Calculations on ordered Si$_{0.5}$Ge$_{0.5}$ in #40 (+1.6% uniaxial strain along [100], other dimensions held) with r²SCAN yield a lowest zone-centre optic mode frequency (negative when imaginary) of 81.35 cm⁻¹.

Calculations on Cd$_{2}$Ru$_{2}$LaB in #123 with PET-MAD-S 1.6 (machine-learned potential) yield a lowest zone-centre optic mode frequency (negative when imaginary) of 52.72 cm⁻¹.